First-principles data

MoS2, two-dimensional structure, +3% uniaxial strain along a shortest lattice vector, other dimensions held by non-SCC DFTB+LJ (tight binding) → energy relative to the unstrained cell 13.47 meV/atom, uniaxial stress, positive in tension 4.537 N/m
defect chalcopyrite CdAl2S4 in I-4, +2.4% biaxial strain in the (110) plane by DFT (r2SCAN) → energy relative to the unstrained cell 6.745 meV/atom, mean in-plane stress, positive in tension 2.058 GPa